Computed values

According to r2SCAN+SOC, Al1 Nb2 Ta1 (space group P4/mmm) has a volume per atom of 17.4 Å³/atom.
At the EAM (force field) level, Mo2 Ta5 (space group C2/m) shows a volume per atom of 17.3 Å³/atom.